Calculated properties

Formula; System; Theory; Remark; Result
thermal (plasma-free) ALD of Mo on Mo(111), MoO2Br2 + N2H4 chemistry; doses: 10 Pa for 2 s then 100 Pa for 10 s, with 5 s purges; a mean-field microkinetic model on r²SCAN+rVV10//rev-vdW-DF2 (worse than guessing on published processes); "this model missed its lab check; a real surface may go on oxidising; saturation is unsure, as dense layers rebuild the surface; no growth of Mo, with solid MoO2 favoured; that may be false, as this functional puts deposition too far uphill"; "net number of Mo atoms deposited per unit area per cycle at 300 °C 0.00 atoms/nm²; net number of Mo atoms deposited per unit area per cycle at 400 °C 0.018 atoms/nm²"
thermal ALD of MoSi2 on Mo/Si-terminated tetragonal MoSi2(110) from MoF6, then SiHCl3, then H2; doses: 10 Pa for 2 s then 100 Pa for 10 s then 100 Pa for 10 s, with 5 s purges; a mean-field microkinetic model on r²SCAN+rVV10//rev-vdW-DF2 (worse than guessing on published processes); "this model missed its lab check; some by-products' volatility is assumed; saturation is unsure, as dense layers rebuild the surface; self-limited growth; the amount may depend on the film's assumed reach"; "net number of Mo atoms deposited per unit area per cycle at 300 °C 0.48 atoms/nm²; net number of Si atoms deposited per unit area per cycle at 300 °C 0.97 atoms/nm²; net number of Mo atoms deposited per unit area per cycle at 400 °C 1.9 atoms/nm²; net number of Si atoms deposited per unit area per cycle at 400 °C 3.7 atoms/nm²"